Computed values

MoGaSi [P3212] / DFT (PBE) / density of electronic states g(E) within roughly 0.2 eV on either side of the Fermi level: 0.514 states/eV per atom / G_Hill: 122.2 GPa / VRH-averaged elastic modulus E: 297.9 GPa / C11: 335.3 GPa / C12: 78.84 GPa / C13: 89.06 GPa
RbCd₄As₃ [R3̄m], neutral cadmium on the arsenic site (8-fold site), 32-atom cell, from the pure elements / DFT (r2SCAN) / defect formation enthalpy ΔHf: 1.3 eV
GeSiO4 [Cmmm] / HSE03 / computed band-gap energy: 4.8 eV
W3SiGe5 [Fmm2], (010) surface, 7.1 Å film / DFT (r2SCAN) / density of electronic states g(E) within roughly 0.2 eV on either side of the Fermi level: 0.589 states/eV per atom
HgTe [F4̄3m] / DFT (LDA) (remark: doubtful: it includes the strain energy of another functional's geometry) / ΔEf: -0.1 eV/atom [experimental value: formation enthalpy -7.6 kcal/mol (298 K)]
ordered In₀.₅Al₀.₅P₀.₅As₀.₅ [R3m], neutral arsenic self-interstitial, 32-atom cell, from the pure elements / SevenNet-0+D3(BJ) (machine-learned potential) / defect formation enthalpy ΔHf: 2.0 eV
ordered Ga₀.₅Al₀.₅N [P3m1], (112̄0) face, 7.9 Å film / DFT (PBE) / ionization energy: 5.7 eV
HfNbW₂C₃ [R3m], molybdenum at the niobium position, 1 in 4 / DFT (LDA) / density of electronic states g(E) within roughly 0.4 eV on either side of the Fermi level: 0.340 states/eV per atom
ordered PbS₀.₂Se₀.₄Te₀.₄ [R3m] / DFT (PBEsol) / average volume per atom: 30 Å³/atom
Sb₂S₃ [Pnma], two-dimensional crystal, 1 layer / HSE06@PBE / electron affinity (EA): 4.0 eV
ordered In₀.₂Ga₀.₈As [Imm2], (100) face, 6.2 Å film / DFT (PBE) / electron affinity (EA): 4.6 eV
3R-WS₂, two-dimensional crystal, 4 layers / r2SCAN+rVV10 (remark: doubtful) / electron affinity (EA): 4.0 eV
ordered Mg₀.₅Cd₀.₅S₀.₅Se₀.₅ [P3m1], (112̄0) face, 8.3 Å film / HSE06@PBE / electron affinity (EA): 3.6 eV
B1 MgS, (001) face, 7.8 Å film / DFT (r2SCAN) / ionization energy: 5.8 eV
Cd₂HgS₂Te [P3m1], (112̄0) face, 6.4 Å film / PW91 (remark: doubtful: it includes the strain energy of another functional's geometry) / surface formation energy: 0.2 J/m2
Mn₂CoNi [P4/mmm] / DFT (PBEsol) / ΔEf: 0.0 eV/atom
TiSSe [P3̄m1], two-dimensional crystal, 4 layers / DFT (LDA) / total DOS at the Fermi energy: 0.268 states/eV per atom
Co2Ni [P-3m1], (0001) surface, 6.0 Å film / DFT (PBEsol) / mean distance to the closest neighbouring atom: 2.433 Å / slab thickness d between the centres of the outermost atoms: 3.964 Å / shortest interatomic distance d_min: 2.433 Å
Ni₃Cu₃Al₂ [P4̄m2], palladium at the nickel position (site 2 of 3), 1 in 12 / DFT (r2SCAN) / substitutional energy: -0.2 eV
Ta2AsP [Imm2], neutral Li interstitial, 36-atom cell, from the pure elements / DFT (PBE) / defect formation enthalpy ΔHf: 1.1 eV
tetragonal SnF₂, antimony at the tin position, 1 in 8 / DFT (PBEsol) / lattice parameter a: 5.026 Å / cell parameter along the c axis: 8.332 Å / ⟨d⟩ from the doped site to its 4 NNs: 2.147 Å / relative change in volume per atom: -0.127 %
SrAl₄ [I4/mmm], yttrium at the strontium position, 1 in 5 / LAK / density of electronic states g(E) within roughly 0.4 eV on either side of the Fermi level: 0.302 states/eV per atom
hexagonal FeGe [P6/mmm], (10-10) surface, 5.7 Å film / DFT (PBE) / surface formation energy: 1.5 J/m2
ordered Hf₀.₂Zr₀.₈O₂ [I4/m], vanadium at the hafnium position, 1 in 4 / DFT (r2SCAN) / net magnetic moment of the simulation cell (spin only): 1 μB / maximum spin magnetic moment on a single atom: 0.948 μB